Calculated properties

| Crystal | Case | Theory | Remark | Result |
|---|---|---|---|---|
| amorphous oxide with a metal composition of In:Ga:Zn = 1:4:1 | O atom (neighbours Ga at 1.84 Å (which has 4 O), Zn at 2.04 Å (5 O), Ga at 2.18 Å (5 O), In at 2.27 Å (6 O)), pristine, quenched model 5 | LAK ΔSCF on r²SCAN geometries | not checked against measurements; a learned potential made the glass | XPS chemical shift ΔEb of the O 1s level relative to its mean in the defect-free film -0.56 eV |
| C-type Sc2O3 | vacant oxygen site neighboring the hydrogen interstitial (Va_O–H_i), charge -1, atom: O with 4 Sc at 2.02 to 2.12 Å, 2.3 Å from the defect | r²SCAN ΔSCF | such values missed their lab check | O 1s core-level shift (CLS) referenced to the ideal bulk crystal -0.43 eV; initial-state O 1s binding-energy shift with respect to the pristine crystal -0.39 eV; screening contribution to the O 1s binding-energy shift with respect to the pristine crystal -0.04 eV |
| amorphous oxide with a metal composition of In:Ga:Zn = 5:1:6 | O atom (neighbours Ga at 1.91 Å (which has 3 O), In at 2.10 Å (5 O), In at 2.20 Å (5 O); 3.1 Å from the defect) at an O vacancy with one H 2.0 Å away (charge -1; as H on metal; the missing O was bonded to 1 In, 1 Ga and 1 Zn; the metals nearest to the vacant site are Zn at 1.6 Å, Ga at 1.7 Å, In at 2.3 Å, Zn at 3.4 Å and In at 3.4 Å) | HSE06 ΔSCF on r²SCAN geometries | not checked against measurements; a learned potential made the glass; it may ionize in a larger cell; metals trap two of the electrons, and in HSE06 such forms are almost never as stable as charge +1; without the cell's charged background, about 0.2 eV higher per unit of positive charge | XPS chemical shift ΔEb of the O 1s level relative to its mean in the defect-free film -0.68 eV |
| anatase TiO2(101) fluorinated to 5.2 terminal and 5.2 bridging F per nm² | O atom (in Cl2MoO2; bonded to Mo, and to 2 Ti of the surface) of reacted MoO2Cl2 (turned into Cl2FMoO2 (with F from the slab, on F and Ti)), surface coverage 0.86 nm⁻² | HSE06 ΔSCF on r²SCAN+rVV10 geometries | not checked against measurements; other products may be lower | O 1s BE shift (reference: O attached to Mo in MoO2Cl2 vapor) -0.79 eV |
| 1L WS2 covered by amorphous HfO2 | O atom (bonded to 4 Hf at 2.07 to 2.34 Å; 2.4 Å from the defect's centre; 6.1 Å into the amorphous HfO2 from the other interface) at an O vacancy (charge 0; 6.2 Å into the amorphous HfO2 from the interface) in a stack | r²SCAN ΔSCF on HSE06+D3(BJ) geometries | atoms' shifts narrowly missed their lab check; one small model of the interface | ΔBE(O 1s) vs. the interior mean of defect-free amorphous HfO2 0.28 eV |
| amorphous HfO2/amorphous In3GaZn2O8 heterostructure | O atom (bonded to 3 Hf at 2.06 to 2.18 Å; 2.5 Å from the defect's centre; 0.8 Å into the amorphous HfO2 from the interface) at N on O's site with added H (charge 0; 0.9 Å into the amorphous In3GaZn2O8 from the interface) in a stack | r²SCAN ΔSCF on HSE06 geometries | atoms' shifts narrowly missed their lab check; one small model of the interface | ΔEB(O 1s) relative to the same atom in the defect-free system -0.03 eV |
| amorphous oxide with a metal composition of In:Ga:Zn = 1:3:2 | O atom (of a hydroxyl; neighbours Ga at 2.05 Å (which has 3 O), Zn at 2.11 Å (4 O), In at 2.34 Å (6 O); H at 0.983 Å; 0.98 Å from the defect) at interstitial H (charge -1; as a hydroxyl; nearest metals Ga at 2.3 Å, Zn at 2.4 Å, Zn at 2.7 Å, In at 2.8 Å and Ga at 2.8 Å) | LAK ΔSCF on r²SCAN geometries | a learned potential made the glass; metals trap two of the electrons, and in HSE06 such forms are almost never as stable as charge +1; includes a lasting rearrangement of the glass; without the cell's charged background, about 0.2 eV higher per unit of positive charge | XPS chemical shift ΔEb of the O 1s level relative to its mean in the defect-free film 1.53 eV |
| bare W(110) | O atom (bonded to 3 W of the surface) of the adsorbed product of the step OH* → O* + H* (earlier: OH is adsorbed alone), coverage 0.88 per nm² | PBEsol ΔSCF on r²SCAN+rVV10 geometries | not checked against measurements; the product may have lower forms | XPS chemical shift of O 1s vs. O bonded to 2 H in H2O(g) (adsorbate-free surface work function added) -4.23 eV |
| HfO2/SiO2 on Si(110) | O atom (bonded to 3 Hf at 2.02 to 2.28 Å; 5.2 Å from the defect's centre; 3.2 Å into the amorphous HfO2 from the SiO2/HfO2 interface nearest the channel's lower face) at interstitial H (charge +1; 5.2 Å into the amorphous HfO2 from the SiO2/HfO2 interface nearest the channel's lower face) in a stack | PBEsol ΔSCF on HSE06 geometries | atoms' shifts narrowly missed their lab check; one small model of the interface; includes a wider rearrangement of the stack; a final state kept from drawing electrons into an empty level; includes this model's interface dipole | ΔEB(O 1s) relative to the average inside the defect-free amorphous SiO2 on the upper channel surface -1.24 eV; initial-state (ground-state) contribution to the O 1s CLS vs. the mean line in defect-free amorphous SiO2 on the upper face of the channel -0.04 eV; final-state contribution to the O 1s core-level shift, referenced to the mean line in the defect-free amorphous SiO2 on the channel's upper face -1.20 eV |
| amorphous In-Zn oxide (In:Zn = 5:1) | O atom (neighbours In at 2.17 Å (which has 5 O), In at 2.20 Å (5 O), In at 2.29 Å (5 O), In at 2.45 Å (5 O); 2.4 Å from the defect) at an O vacancy (charge +2; the missing O was bonded to 3 In; nearest metals In at 2.5 Å, In at 2.6 Å, In at 2.6 Å, In at 3.4 Å and In at 3.4 Å) | HSE06 ΔSCF on r²SCAN geometries | not checked against measurements; a learned potential made the glass; without the cell's charged background, about 0.2 eV higher per unit of positive charge | XPS chemical shift ΔEb of the O 1s level relative to its mean in the defect-free film 0.77 eV |
| bare β-Ga2O3 (010) surface | O atom (bonded to C; O-C 1.14 Å; one of 3 alike) of intact adsorbed Mo(CO)6, surface coverage 0.73 nm⁻² | PBEsol ΔSCF on r²SCAN+rVV10 geometries | not checked against measurements; the surface is metastable, as it has a lower form | core-level O 1s binding-energy shift relative to O bonded to C in gaseous hexacarbonylmolybdenum -0.26 eV |
| amorphous oxide with a metal composition of In:Ga:Zn = 1:3:6 | random atom, pristine | r²SCAN ΔSCF | not checked against measurements; a learned potential made the glass | mean O 1s binding-energy shift of the 9 sites coordinated by 1 Ga and 2 Zn, referenced to the mean for O in the defect-free film -0.16 eV; mean O 1s binding-energy shift of the 9 sites coordinated by 1 Ga and 3 Zn, referenced to the mean for O in the defect-free film 0.01 eV; mean O 1s binding-energy shift of the 3 sites coordinated by 1 In and 2 Ga, referenced to the mean for O in the defect-free film 0.27 eV; O 1s ⟨ΔEb⟩ over the 6 sites with bonds to 1 In, 1 Ga and 1 Zn (zero at the mean O binding energy of the film without defects) -0.12 eV; O 1s ⟨ΔEb⟩ over the 7 sites with bonds to 1 In, 1 Ga and 2 Zn (zero at the mean O binding energy of the film without defects) -0.04 eV; mean O 1s binding-energy shift of the 3 sites coordinated by 1 In and 2 Zn, referenced to the mean for O in the defect-free film -0.75 eV |
| m-HfO2 | substitutional strontium on the hafnium site neighboring substitutional titanium on the hafnium site (SrHf–TiHf), charge -2, atom: O with 1 Ti at 1.77 Å, 1 Hf at 2.12 Å and 1 Sr at 2.36 Å, 1.8 Å from the defect | HSE06 ΔSCF on r²SCAN geometries | such values missed their lab check | ΔEB(O 1s) relative to the same site in the perfect lattice -0.50 eV; O 1s core-level shift with respect to the site-averaged pristine bulk value -0.76 eV |
| Al2O3/SiO2 on Si(001) | O atom (bonded to 2 Si at 1.62 to 1.64 Å with an angle of 157°; 1.6 Å from the defect's centre; 0.1 Å into the Si from the Si/SiO2 interface at the channel's upper face) at a Si dangling bond (backed by two Si and one O) (charge 0; spin moment 1 μB; 0.6 Å into the Si from the Si/SiO2 interface at the channel's upper face) in a stack | HSE06 ΔSCF | atoms' shifts narrowly missed their lab check; one small model of the interface; the mean of any spin-split line | ΔEB(O 1s) relative to the same atom in the defect-free system -0.09 eV |
| Al2SiO5 on (0001) GaN | added O atom (bonded to 1 H at 0.96 Å, 1 Ga at 1.89 Å and 1 Al at 1.96 Å; 0.9 Å into the amorphous Al2SiO5 from the interface at the Ga face (0001) of GaN) at a Ga dangling bond (backed by three N) with added OH (charge 0; 0.2 Å into the amorphous Al2SiO5 from the interface at the Ga face (0001) of GaN) in a stack | PBEsol ΔSCF on HSE06 geometries | atoms' shifts narrowly missed their lab check; one small model of the interface | ΔBE(O 1s) vs. the interior mean of defect-free amorphous Al2SiO5 -0.02 eV; O 1s ΔBE (initial-state part, ref. mean BE inside a-Al2SiO5 without the defect) 0.32 eV; ΔBE(O 1s), final-state component, w.r.t. avg. BE inside defect-free a-Al2SiO5 -0.34 eV |
| a-In-Zn-O (cation ratio In:Zn = 1:2) | O atom (of a hydroxyl; neighbours Zn at 1.95 Å (which has 4 O), Zn at 1.97 Å (4 O), Zn at 2.03 Å (4 O); H at 1.028 Å; 1.03 Å from the defect) at interstitial H (charge +1; as a hydroxyl; nearest metals Zn at 2.3 Å, Zn at 2.4 Å, Zn at 2.6 Å, Zn at 2.6 Å and Zn at 2.6 Å) | HSE06 ΔSCF on r²SCAN geometries | a learned potential made the glass; without the cell's charged background, about 0.2 eV higher per unit of positive charge | XPS chemical shift ΔEb of the O 1s level relative to its mean in the defect-free film 1.79 eV |